DFT results

V6AlSn (space group Pm-3), Ge substituting for Al, 1 in 4 by r2SCAN (remark: doubtful: the cells may be in different spin or electronic states, so their differences needn't come from the stated change) → substitution energy -1.1 eV